DFT results

[SCAN] ZrGe2SiO8 (100) [Cmmm], 9.3-Å-thick slab: ionization energy = 7.18 eV
[WC] HfTiNi2Sn2 intermetallic [Pmn2_1], (110) surface plane, 11.5-Å-thick slab: ionization energy = 3.88 eV